Formula; Symmetry; Method; Result
Y₂ScAuC; P4/mmm; r2SCAN; "11 component of the elastic stiffness tensor in Voigt notation 162 GPa; 12 component of the elastic stiffness tensor in Voigt notation 64.8 GPa; 13 component of the elastic stiffness tensor in Voigt notation 45.8 GPa; 33 component of the elastic stiffness tensor in Voigt notation 199 GPa; 44 component of the elastic stiffness tensor in Voigt notation 49.9 GPa; 66 component of the elastic stiffness tensor in Voigt notation 43.9 GPa"
CuVF₆; P1̄; r2SCAN; "11 component of the elastic stiffness tensor in Voigt notation 65.5 GPa; 12 component of the elastic stiffness tensor in Voigt notation -1.0 GPa; 13 component of the elastic stiffness tensor in Voigt notation 33.4 GPa; 22 component of the elastic stiffness tensor in Voigt notation 42.4 GPa; 23 component of the elastic stiffness tensor in Voigt notation 22.5 GPa; 33 component of the elastic stiffness tensor in Voigt notation 95.1 GPa"
BaSr₂Pd₉; R3̄m; r2SCAN; "11 component of the elastic stiffness tensor in Voigt notation 145 GPa; 12 component of the elastic stiffness tensor in Voigt notation 83.0 GPa; 13 component of the elastic stiffness tensor in Voigt notation 73.1 GPa; 33 component of the elastic stiffness tensor in Voigt notation 159 GPa; 44 component of the elastic stiffness tensor in Voigt notation 35.7 GPa; 14 component of the elastic stiffness tensor in Voigt notation 7.2 GPa"
Ba₂Y₂Mn₄O₁₁; Cmmm; r²SCAN+U; "44 component of the elastic stiffness tensor in Voigt notation 79.6 GPa; 55 component of the elastic stiffness tensor in Voigt notation 106 GPa; 66 component of the elastic stiffness tensor in Voigt notation 50.4 GPa"
Cu₁₂Sb₃AsS₁₆; Amm2; r2SCAN; "11 component of the elastic stiffness tensor in Voigt notation 127 GPa; 12 component of the elastic stiffness tensor in Voigt notation 41.5 GPa; 13 component of the elastic stiffness tensor in Voigt notation 65.4 GPa; 22 component of the elastic stiffness tensor in Voigt notation 126 GPa; 23 component of the elastic stiffness tensor in Voigt notation 64.8 GPa; 33 component of the elastic stiffness tensor in Voigt notation 103 GPa"
Li₂TaNbO₆; R3; r2SCAN; "11 component of the elastic stiffness tensor in Voigt notation 223 GPa; 12 component of the elastic stiffness tensor in Voigt notation 59.5 GPa; 13 component of the elastic stiffness tensor in Voigt notation 76.3 GPa; 33 component of the elastic stiffness tensor in Voigt notation 262 GPa; 44 component of the elastic stiffness tensor in Voigt notation 75.2 GPa; 14 component of the elastic stiffness tensor in Voigt notation 3.6 GPa"
Sc₂Pd₂Si₃; Cmcm; r2SCAN; "44 component of the elastic stiffness tensor in Voigt notation 73.5 GPa; 55 component of the elastic stiffness tensor in Voigt notation 80.5 GPa; 66 component of the elastic stiffness tensor in Voigt notation 65.2 GPa"
C2H14B2N2; P21/c; r²SCAN+rVV10; 46 component of the elastic stiffness tensor in Voigt notation 0.5 GPa